Simulation summary

According to PBE0@PBE, a free-standing 2D crystal of trigonal Ga2TeSe (P-3m1, trigonal) (thickness 1 layer) (remark: doubtful) has an electron affinity of 3.17 eV. At the PBE+D3(BJ) level, a free-standing 2D crystal of hexagonal InGaS2 (P63mc, hexagonal) (2L) (remark: doubtful) shows an electron affinity of 4.26 eV.